Ir-for-Ru substitution in amorphous Ru50Ta50, site-averaged by DFT-r2SCAN (remark: not checked against measurements; a learned potential made the glass; only 2 sites gave a value; sites were chosen for an easy hop of the host's atom) → binding energy to a neighbouring Ru vacancy (positive if they attract) 0.05 eV, barrier to hop into a neighbouring Ru vacancy 0.91 eV
Al-for-Ru substitution in amorphous Ru46W28N26, site-averaged by DFT-r2SCAN (remark: not checked against measurements; a learned potential made the glass; only 2 sites gave a value; sites were chosen for an easy hop of the host's atom) → binding energy to a neighbouring Ru vacancy (positive if they attract) 0.24 eV
Ta-for-Ru substitution in amorphous Ru37Ta37N26, site-averaged by RPBE on r2SCAN geometries (remark: not checked against measurements; a learned potential made the glass; some hops differ from the host atom's; only 2 sites gave a value; sites were chosen for an easy hop of the host's atom) → binding energy to a neighbouring Ru vacancy (positive if they attract) 0.21 eV
Ir-for-Ru substitution in amorphous Ru50Zr50, site-averaged by PBEsol on r2SCAN geometries (remark: not checked against measurements; a learned potential made the glass; sites were chosen for an easy hop of the host's atom) → binding energy to a neighbouring Ru vacancy (positive if they attract) 0.02 eV, barrier to hop into a neighbouring Ru vacancy 1.12 eV
Ti on Ru's site in amorphous Ru70Ta30, mean over sites by RPBE on r2SCAN geometries (remark: not checked against measurements; a learned potential made the glass; only 2 sites gave a value; sites were chosen for an easy hop of the host's atom) → binding energy to a neighbouring Ru vacancy (positive if they attract) 0.26 eV, barrier to hop into a neighbouring Ru vacancy 0.20 eV
Ti-for-Ru substitution in amorphous Ru80P20, site-averaged by DFT-r2SCAN (remark: not checked against measurements; a learned potential made the glass; sites were chosen for an easy hop of the host's atom) → binding energy to a neighbouring Ru vacancy (positive if they attract) 0.20 eV, barrier to hop into a neighbouring Ru vacancy 0.39 eV